{"formula": "manganese antimonide (10-10) on orthorhombic strontium zirconate (001)", "xc": "r²SCAN+rVV10", "remark": "this method failed a lab check: work of separation", "work of separation [J/m²]": 1.03}
{"formula": "Pm-3n V3Si(100) on I4/mmm CsAuCl3(001)", "xc": "r²SCAN+rVV10", "shortest distance across [Å]": 2.32, "interface dipole [eV]": -0.43}
{"formula": "lithium selenide (111) on yttrium oxyfluoride (0001)", "xc": "r²SCAN+rVV10", "work of separation [J/m²]": 0.32, "shortest distance across [Å]": 2.05, "interface dipole [eV]": 0.53}
{"formula": "Ag₃Sn(001) on niobium(100)", "xc": "r²SCAN+rVV10", "work of separation [J/m²]": 2.95, "shortest distance across [Å]": 2.81, "contact potential [eV]": 0.75}
{"formula": "rhodium(111)/tantalum nitride (10−11) (ε-TaN structure)", "xc": "r²SCAN+rVV10", "spacing [Å]": 1.68}
{"formula": "I-42d AgAlSe2(103) on I-42d AgGaS2(103), fit 2", "xc": "r²SCAN+rVV10 with dielectric-dependent hybrid r²SCAN band edges", "remark": "not checked against measurements", "valence offset (film less substrate) [eV]": 0.17, "conduction offset (film less substrate) [eV]": 0.29}
{"formula": "zinc telluride (110)/lithium zinc nitride (110) heterojunction", "xc": "r²SCAN+rVV10 with HSE06 band edges", "valence offset (film less substrate) [eV]": 0.70, "conduction offset (film less substrate) [eV]": 0.84}
{"formula": "cubic zinc sulfide (110)/titanium dioxide (101) (I4₁/amd) heterojunction", "xc": "r²SCAN+rVV10 with HSE06 band edges", "valence offset (film less substrate) [eV]": 2.08, "conduction offset (film less substrate) [eV]": 1.89}
{"formula": "magnesium germanium arsenide (110) contacted by tantalum diarsenide (20-1)", "xc": "r²SCAN+rVV10 with HSE06 band edges", "remark": "this method failed a lab check: a barrier's change between two metals on one substrate", "electron barrier [eV]": 0.79, "hole barrier [eV]": 0.73}
{"formula": "Ni3Ta on amorphous SiO2", "xc": "r²SCAN", "remark": "a learned potential made the glass", "effective work function [eV]": 4.322, "work function of the parted electrode [eV]": 4.468, "unrelaxed work of separation [J/m²]": 0.911}
{"formula": "copper(I) bromide (110)/InGaP₂(100) [zincblende (110)] heterojunction", "xc": "HSE", "remark": "not checked against measurements", "valence offset (film less substrate) [eV]": -0.09, "conduction offset (film less substrate) [eV]": 0.29}
{"formula": "scandium trialuminide (100) on tetragonal barium titanate (100)", "xc": "r²SCAN+rVV10", "remark": "this method failed a lab check: work of separation", "work of separation [J/m²]": 2.37}